## a-InGaZnO4 (low density, 5.24 g/cc), H atom (neighbours Zn at 1.66 Å (which has 3 O), Zn at 1.75 Å (3 O); nearest O at 2.79 and 2.95 Å) at interstitial H (charge -1; as H on metal; nearest metals Zn at 1.7 Å, Zn at 1.8 Å, Ga at 3.3 Å, In at 3.5 Å and In at 3.6 Å)
r2SCAN results
remark: such values missed their lab check, which had only other elements; a learned potential made the glass; usually not the lowest form at this charge; includes a lasting rearrangement of the glass
nuclear quadrupole coupling constant C_Q of ²H: 0.080 MHz
quadrupole asymmetry parameter η: 0.02

## α-cristobalite SiO2(101) with 4.9 single silanols per nm², band of the bend of OH bonded to Hf and Si (the lower in wavenumber of 2 such; one mode per cell) at the reacting site before the step Hf-O-H* + SiCl4 → Hf-O-SiCl3* + HCl (earlier: HfCl4 binds at O-H and loses Cl as HCl, then H2O replaces the grafted group's Cl with OH, releasing HCl (three times)), 1.6 nm² cell
r2SCAN+rVV10 results
remark: such values missed their lab check in r2SCAN+rVV10; less sure, as it couples to atoms that were held
ω_harm: 521 cm^-1